DFT results

Compound & Space group & System & Theory & Result \\
\hline
EuSrNF & R3m & - & DFT-PBEsol & magnetic moment per atom 1.74 μB per atom \\
FeCo3 & P4/mmm & -1% biaxial strain in the (100) plane & PW91 & density of states within about 0.2 eV of the Fermi energy 1.067 states/eV per atom; Fermi velocity averaged over the Fermi surface 3.109 10⁵ m/s; DOS spin polarization near E$_{F}$ -65.77 %; largest single-site spin moment (m$_{max}$) 2.579 μ_B \\